phonons alone in PBEsol, at 300 K predicts that CeNi4Si [No. 65] has an electron mean free path λ (300 K) of 6.1 nm.
phonons alone in PBEsol, at 300 K predicts that C16 Zr2Ni [No. 140] has an electron mean free path λ (300 K) of 2.3 nm.